Computed values

[DFT (r2SCAN)] platinum molybdenum oxide (Pt₂MoO₄) [R3̄m]: crystal density = 9.94 g cm⁻³, energy relative to competing phases = 166 meV per atom, cohesive energy per atom = 5.21 eV atom⁻¹, DOS(EF) = 0.12 per eV per atom